Q: What does r²SCAN give for rhombohedral NaSbF6 [R-3] (on the lattice of NaBiF6)?
A: The mean nearest-neighbour distance is 1.946 Å and the avg. NN distance at the Sb site (6 neighbors) is 1.897 Å.

Task: estimate the r²SCAN result for orthorhombic Na2GeBr2Cl2 [Cmmm] (+3% uniaxial strain along [010], other dimensions held).
Answer: mean nearest-neighbour distance 2.777 Å, min. Br–1NN distance 2.815 Å and first-shell Br bond distance (max.) 3.063 Å

Task: estimate the r²SCAN result for monoclinic V2TaCN2 [Cm] (on the lattice of TaNb2CN2).
Answer: mean nearest-neighbour distance 2.176 Å and avg. NN distance at the V site (6 neighbors) 2.229 Å

Q: What does r²SCAN give for hexagonal Cu2Hf [P6/mmm] (+2.25% biaxial strain in the (0001) plane, other dimensions held)?
A: The mean nearest-neighbour distance is 2.620 Å, the min. Cu–1NN distance is 2.494 Å and the first-shell Cu bond distance (max.) is 2.494 Å.